Calculated properties

1. orthorhombic Hf3NbC4 (#65): MACE-MPA-0 (machine-learned potential) cell volume per atom 12 Å^3/atom